## titanium nickel platinum germanide Ti16NiPt16Ge16 (I-43m)
DFT-r2SCAN results
formation energy: -0.93 eV/atom

## Ni6Si2B (P-62m)
DFT-r2SCAN results
formation energy: -0.47 eV/atom

## Zn8AuSb16F63 (Cm)
rev-vdW-DF2 results
formation energy: -2.31 eV/atom

## CsTa6Si6N15 (P-62m)
DFT-r2SCAN results
formation energy: -1.26 eV/atom

## Ag23InBAs7S32 (Cm)
r2SCANh results
formation energy: -0.20 eV/atom

## I-Cu2WS4 (I-42m)
HSE06+D3 results
formation energy: -0.40 eV/atom

## CaNi4Zn9 intermetallic (I4/mcm)
DFT-r2SCAN results
formation energy: -0.22 eV/atom

## cesium magnesium hafnium fluoride CsMgHfF7 (Cmcm)
r2SCAN+rVV10 results
formation energy: -3.88 eV/atom